Calculated properties

Compound	Symmetry	System	Functional	Remark	Result	experiment
Hf3Fe2Rh3Sn3	Imm2	-	r2SCAN meta-GGA	-	mean atomic volume 17.5 A^3/atom	-
TiCo3S5	P21/c, #14	-	r2SCAN+rVV10	-	maximum on-site magnetic moment 1.75 μB; saturation magnetic polarisation Js 0.00 T; absolute spin polarisation at the Fermi level 0.00 %; energy gain of the FM state over the most stable alternative spin configuration -5 meV per magnetic atom	-
Co3Ti2Si	P63/mmc, #194	-	r2SCAN meta-GGA	the magnetic order is undecided	magnetization M 0.02 Bohr magnetons per atom	-
Ag11Mg11Fe3AlO3F39	R3	-	r2SCAN meta-GGA	-	mean atomic volume 12.1 A^3/atom	-
GaMnIr2	R-3m, #166	-	r2SCAN meta-GGA	-	formation energy from the elements -0.32 eV per atom	-
SrTiF6	I4/m	-	r2SCAN meta-GGA	-	magnetization M 0.00 Bohr magnetons per atom	-
Hf2CaSrO6	Cmcm, #63	-	r2SCAN meta-GGA	-	formation energy from the elements -3.64 eV per atom	-
Nb2Pd3Ni3Li4O16	C2/m, #12	-	r2SCAN+U	-	density ρ 5.45 g/cm^3; signed distance to the hull of all other phases (positive above) 35 meV atom⁻¹	-
BaCu2O2	I41/amd	-	r2SCAN meta-GGA	-	formation energy from the elements -1.50 eV per atom	-
Mn3B4	Immm, #71	-	r2SCAN meta-GGA	-	maximum on-site magnetic moment 2.45 μB; saturation magnetic polarisation Js 1.44 T; absolute spin polarisation at the Fermi level 14 %; energy gain of the FM state over the most stable alternative spin configuration 34 meV per magnetic atom	ordered moment = 0.44 μB (orthorhombic, for Mn, 4.2 K, Mn II site)
BiMn3Zr2	P63/mmc, #194	double counting: fixed, bands: pbesol, kelvin: 600	PBEsol+DMFT at 600 K with a fixed double counting	-	relative DMFT spectral weight of the magnetic ions at the poorer gap edge (taken as 0 for no gap or a gap set by a wide band) 0.00 %	-
Ni2RhIn3	Cmmm	-	r2SCAN meta-GGA	-	mean atomic volume 18.0 A^3/atom	-